Simulation summary

bare (0001)-oriented cobalt surface, C atom (bonded to O and Mo, and to 3 Co of the surface; one of 2 alike) of intact adsorbed Mo(CO)6, coverage = 1.19/nm2 | r2SCAN on r2SCAN+rVV10 geometries (remark: at best metastable, as a reacted form is lower) | Bader charge of C (ground state) 0.38 e | Bader charge of C (with the core hole, counting its charge) -0.31 e | local spin moment of C (ground state) -0.08 μB | local spin moment of C (with the core hole) -0.14 μB | adsorbate's gain of Bader electrons with the core hole (which overstates the charge transfer) 1.11
amorphous Ga-Zn oxide (Ga:Zn = 2:1), Zn atom (neighbours O at 1.91, 1.92, 2.01 and 2.04 Å; nearest metal Zn at 2.73 Å; 3.79 Å from the defect) at interstitial H (charge +1; as a hydroxyl; nearest metals Ga at 2.4 Å, Ga at 2.5 Å, Zn at 2.8 Å, Zn at 2.9 Å and Zn at 3.3 Å) | LAK on r2SCAN geometries (remark: such values missed their lab check; a learned potential made the glass; includes a lasting rearrangement of the glass) | quadrupole coupling C_Q of ⁶⁷Zn 32.9 MHz | field-gradient asymmetry η 0.25
amorphous indium-gallium oxide (1:5 In:Ga), H atom (of a hydroxyl; nearest O at 0.978 and 1.73 Å; its O has Ga at 1.94 Å (which has 5 O), Ga at 2.16 Å (5 O)) at interstitial H (charge -1; as a hydroxyl; nearest metals Ga at 2.6 Å, Ga at 2.6 Å, Ga at 2.7 Å, Ga at 2.8 Å and Ga at 2.8 Å) | r²SCAN (remark: such values missed their lab check, which had only other elements; a learned potential made the glass; metals trap two of the electrons, and in HSE06 such forms are almost never as stable as charge +1; includes a lasting rearrangement of the glass) | quadrupole coupling C_Q of ²H 0.245 MHz | field-gradient asymmetry η 0.02
Al3Ta(101) surface (space group I4/mmm), outer planes as cut: Al/Al/Al/Ta at depths of 0.0/0.9/1.8/2.6 Å, axes: 3.8 × 3.8 × 8.6 Å | optB88-vdW//rev-vdW-DF2 (remark: not checked against measurements) | work function 4.76 eV; vs experimental value: Al3Ta (phase not stated): work function = 3 eV (1500 K, approximate)
rearranged form of amorphous Si3N4 with F and NH, after replacing 5.2 N per nm² by 3 F each, 1.16 nm² surface cell | r2SCAN+rVV10 (remark: a rebuilt layer, which a real surface needn't reach; from a provisional projection; one patch of a glass that a learned potential made) | mean F-Si ICOHP (added F bonded to 1 Si) -9.00 eV | mean F-Si bond order ICOBI (added F bonded to 1 Si) 0.67
the gas-phase ligand exchange SnCl2 + Al(CH3)3 → Sn(CH3)Cl + Al(CH3)2Cl | collision theory for hard spheres 5 Å across (remark: not checked against measurements; no saddle was found, and the real rate may be far lower) | log10 of an upper bound on the rate constant in cm³ molecule⁻¹ s⁻¹ (100 °C, high-pressure limit) -9.5 | log10 of an upper bound on the rate constant in cm³ molecule⁻¹ s⁻¹ (200 °C, high-pressure limit) -9.5 | log10 of an upper bound on the rate constant in cm³ molecule⁻¹ s⁻¹ (300 °C, high-pressure limit) -9.4 | log10 of an upper bound on the rate constant in cm³ molecule⁻¹ s⁻¹ (400 °C, high-pressure limit) -9.4
RhF3/RhSi(011) (MnP-type, Si-terminated, axes b < a < c) | rev-vdW-DF2 | zero-point energy change on adsorption 0.04 eV | net Bader charge on the adsorbate -1.55 e | work function change on adsorption (one adsorbate per 1.58 nm²) 0.83 eV | highest harmonic wavenumber of the adsorbate 592 cm-1
Si(100)-(2×1), with one Cl on each dimer atom, etch step (*Si)2SiCl2 + H(g) → (*Si)SiHCl2 + *Si• (H• breaking the Si-Si back bond; once the site has reacted with 1 Cl2), 1.18 nm² cell | r2SCAN+rVV10 (remark: includes the strain of a crowded layer) | zero-point correction to the adsorption energy before reaction 0.02 eV | zero-point correction to the reaction energy (from the separated reactants to the product) 0.22 eV
HF-induced splitting of the Si–N bond in a water-solvated silicon nitride cluster (Si(NH2)2F-NHSiH3), with 3 extra explicit water molecules and 1 M etchant, via an associative route | LC-ωPBE-D3(BJ)/SMD//B3LYP-D4 (remark: this method missed its lab check) | Gibbs energy of the third intermediate relative to the separated reactants (adduct, 25 °C) -86.9 kJ/mol | Gibbs energy of the fourth intermediate relative to the separated reactants (adduct, 25 °C) -41.1 kJ/mol | Gibbs energy of the fifth transition state relative to the separated reactants (H transfer, 25 °C) -36.0 kJ/mol | Gibbs energy of the fifth intermediate relative to the separated reactants (adduct, 25 °C) -51.7 kJ/mol | Gibbs energy of the sixth transition state relative to the separated reactants (Si-N breaks, 25 °C) -29.4 kJ/mol | Gibbs energy of the product complex relative to the separated reactants (25 °C) -108.9 kJ/mol
Ga-substituted wurtzite Al0.67Sc0.33N (25% cation-site substitution), zero stress, one Al20Sc16Ga12N48 SQS supercell, coherent switching path through the planar layered-hexagonal structure | r2SCAN+rVV10 (remark: not checked against measurements) | switching barrier 136.3 meV per formula unit | energy of the reversed state relative to the start, with the dopants left in place 0.4 meV per formula unit
aqueous equilibrium [Sb(OH)3] + NO3⁻ + H⁺ ⇌ [Sb(NO3)(OH)2(H2O)], ligand, in any protonation state: nitrate | ωB97M-V/SMD//B3LYP-D4 with 12 explicit outer waters (remark: not checked against measurements, and ωB97M-V/SMD's mean absolute error on binding constants is 1.8 log units) | log10 of the equilibrium constant at 25 °C -0.1 | standard Gibbs energy of reaction at 25 °C 0.7 kJ/mol
4H-SiC (space group P63mc), vacancy–P complex (V(C)–P(Si)), 4H polytype, charge 0, spin 1/2, on the quasi-cubic site of C and the quasi-cubic site of Si, about Cs symmetry, nucleus: Si with 3 C at 1.89 to 1.98 Å, 3.01 Å from the atom with the most spin, mean of 2 alike | r2SCAN on HSE06 geometries (remark: the isotropic part lacks core polarization) | isotropic ²⁹Si hyperfine coupling a -47.8 MHz | axial ²⁹Si hyperfine coupling b (A∥ = a + 2b) -8.55 MHz